{"formula": "low-density amorphous InGaZnO₄ (4.75 g/cm³)", "case": "O atom (bonded to 2 Ga and 1 Zn; 2.86 Å from the defect) at an O vacancy holding one H (charge -1; as H on metal; the missing O was bonded to 2 Ga and 1 Zn; nearest metals Zn at 1.7 Å, Ga at 1.7 Å, Ga at 2.9 Å, Ga at 3.5 Å and In at 3.8 Å)", "xc": "HSE06 on r²SCAN geometries", "remark": "such values missed their lab check; a learned potential made the glass; metals trap two of the electrons, and in HSE06 such forms are almost never as stable as charge +1", "¹⁷O quadrupolar coupling constant C_Q [MHz]": 4.82}
{"formula": "Rh2As", "sg": "Fm-3m", "case": "r2SCAN structure", "xc": "r²SCAN + SOC + Boltzmann transport with a constant mean free path", "remark": "the same calculation in r2SCAN missed its lab check", "weak-field ordinary Hall coefficient at 295 K [×10⁻¹⁰ m³/C]": 2.77}
{"formula": "free pair of neutral rubidium and tin atoms", "case": "most stable electronic state found within the spin-unrestricted approach", "xc": "scalar-relativistic CCSD(T)", "remark": "unlike r2SCAN's", "number of excess majority-spin electrons at a distance of 0.6 Å": 3, "number of excess majority-spin electrons at a distance of 0.7 Å": 1}
{"formula": "bond scission in SiI₂N(C(CH₃)(NCH(CH₃)₂))(CH(CH₃)₂)* giving iPr-amd* + SiI₂* on CoSi(100) with mixed Co/Si termination", "case": "iPr-amd: N,N'-diisopropylacetamidinate", "xc": "harmonic transition-state theory on r²SCAN+rVV10//rev-vdW-DF2", "remark": "the same calculation in rev-vdW-DF2 missed its lab check on barriers; the barrier may be too low, as DFT didn't follow the whole path; the slab's lower magnetic state isn't used", "log10 of the forward rate constant in s⁻¹ at 200 °C": 9.1, "log10 of the forward rate constant in s⁻¹ at 300 °C": 9.8, "log10 of the forward rate constant in s⁻¹ at 400 °C": 10.3, "log₁₀(k_−1/s⁻¹), reverse step, per site with θ = 1 for each reacting adsorbate, T = 300 °C": -2.3}
{"formula": "bilayer of α-In2Se3 (fourfold side up) on α-In2Se3 (fourfold side down) in AbBcA AcBbA stacking", "case": "under +1% biaxial strain, stacking listed bottom to top, anions in uppercase", "xc": "optB86b-vdW", "remark": "not checked against measurements; sensitive to the choice of valence shells", "total energy relative to the AbBcA BaCcB stacking [meV per unit cell]": 118.86, "vertical distance between the nearest atomic planes of adjacent layers [Å]": 3.791}
{"formula": "the gas-phase dissociation TaCl5(AsH3)⁻ → TaCl5⁻ + AsH3", "xc": "ωB97M-V//ωB97X-D3(BJ)", "remark": "not checked against measurements; far from the other functionals", "fragmentation energy at 0 K [eV]": 0.32}
{"formula": "β-Ga2O3 (C2/m) with S on 5.56% of the O sites (3.2×10²¹ cm⁻³)", "case": "periodic array of neutral dopants, site beside 3 Ga (1 of them tetrahedral), at the undoped r2SCAN lattice, no spin-orbit coupling", "xc": "r²SCAN", "remark": "not checked against measurements", "change in CBM energy due to doping, with the host atom cores as reference [eV]": 0.262, "spectral weight P_Km(k) of the conduction band edge state [%]": 94, "S share of the CB edge [%]": 2.8}
{"formula": "single Ag atom adsorbed on a free-standing 1H-MoS₂ monolayer containing one substitutional Nb at one Mo site", "case": "as adsorbed, periodic sheet model with 81 atoms", "xc": "HSE06+rVV10 on r²SCAN+rVV10 geometries", "E_HOMO − E_vac (atom side) [eV]": -5.95, "lowest unoccupied level relative to vacuum on the atom side [eV]": -3.86}
{"formula": "C (carbon)", "sg": "Fd-3m", "case": "Al_C, charge -1, atom: C with 3 C at 1.50 Å and 1 Al at 1.77 Å, 1.8 Å from the defect", "xc": "r²SCAN ΔSCF", "remark": "such values missed their lab check", "ΔE_B(C 1s) relative to the perfect crystal [eV]": -3.08, "initial-state contribution to the C 1s core-level shift relative to the perfect crystal [eV]": -3.22, "screening contribution to the C 1s binding-energy shift with respect to the pristine crystal [eV]": 0.14}
{"formula": "gas-phase abstraction Ru(cymene)(chd) + H → Ru(cyclo[CH2CHCHCHCHCH])(cymene) + H2", "case": "chd: 1,3-cyclohexadiene, cymene: p-cymene", "xc": "PW6B95-D3(BJ)//ωB97X-D3(BJ)", "remark": "the same calculation in ωB97M-V missed its lab check on transition metals' reaction enthalpies", "enthalpy change of the reaction at 298 K [kJ mol⁻¹]": -82.7}
{"formula": "Si(001)-2×1 with adsorbed H on all spectator sites", "case": "band of the rock of SiH3 bonded to Ge (2 modes per cell) at the reacting site after the step SiH3CH3(g) → SiH3* + CH3* (at neighbouring atoms of two dimers in one row (bare Ge and bare Ge)), cell covering 2.4 square nanometres", "xc": "r²SCAN+rVV10", "remark": "not checked against measurements; this method's intensities are noisy on Si and Ge, and weak ones by twofold or more; the product may have lower forms", "infrared intensity I_⊥ (per cell, field perpendicular to the surface plane) [km/mol]": 1.3}
{"formula": "gaseous CoCl(tmeda)⁺", "case": "quartet, cation of: chloro(tetramethylethylenediamine)cobalt", "xc": "ωB97X-D3(BJ)", "vibrational zero-point energy [eV]": 6.254}
{"formula": "uncovered (111) face of CoSi₂ with a terminal silicon–cobalt–silicon trilayer", "case": "surface Si atom (bonded to 3 Co and 3 Si, and to O of the adsorbate; level with the adsorbate-free surface's top heavy atom) beside intact adsorbed AlMe2(OiPr), surface coverage 0.91 nm⁻²", "xc": "r²SCAN+rVV10", "remark": "at best metastable, as a reacted form is lower", "smallest bonded Si–Co distance [Å]": 2.27, "largest bond length d(Si–Co) [Å]": 2.30, "smallest bond length d(Si–Si) [Å]": 2.58, "length of the longest silicon–silicon bond [Å]": 2.60, "length of the Si-O bond to the adsorbed species [Å]": 1.73}
{"formula": "clean (110) surface of tungsten", "case": "SiH3(NSi2H6) adsorbed on a full inhibitor layer of (dimethylamino)trimethylsilane (bound by SiMe3(NMe2) → SiC5H14N* + ½ H2; 2.0 per nm²), cell footprint 1.48 nm²", "xc": "transition-state theory on optB88-vdW//r²SCAN+rVV10", "remark": "not checked against measurements; the inhibitors move aside, over an unknown barrier; with estimated vibrations", "Arrhenius activation energy E_a,des for desorption of the intact molecule, T = 250 °C [eV]": 2.37, "common logarithm of k_des in s⁻¹ for the molecularly adsorbed species leaving intact at 150 °C": -6.7, "common logarithm of k_des in s⁻¹ for the molecularly adsorbed species leaving intact at 250 °C": -1.3, "common logarithm of k_des in s⁻¹ for the molecularly adsorbed species leaving intact at 350 °C": 2.4}
{"formula": "Si₃Ge in the P-4m2 structure with 2.08% substitution of Ge by Al (2.5×10²⁰ cm⁻³)", "case": "ordered alloy phase, periodic dopants in the neutral charge state, undoped r2SCAN lattice vectors, spin-orbit effects omitted", "xc": "TASK on r²SCAN geometries", "remark": "not checked against measurements", "energy of the conduction valley at 0.33 of the way from Γ to Z relative to the band edge (undoped host) [eV]": 0.254, "change on doping in the energy of the conduction valley at 0.33 of the way from Γ to Z relative to the band edge [eV]": -0.013}
{"formula": "rutile TiO2 with 1 Lu for Ti and 1 Ta for Ti in 8 formula units", "case": "lowest arrangement found, stress-free, space group Cm, the ideal rutile cell's axes a ≤ b, single domain at 0 K and fixed strain", "xc": "r²SCAN+rVV10 with PBEsol's Born charges and ε∞", "remark": "this method missed its lab check; a very soft mode makes the permittivity uncertain along one axis; functionals disagree over twofold along one direction; the cell is polar, so this may be a frozen ferroelectric's response; undoped rutile TiO2 comes out much too soft", "avg. static dielectric constant κ": 204, "static dielectric constant along a": 251, "static κ along the b axis": 251, "static permittivity parallel to the c axis": 110}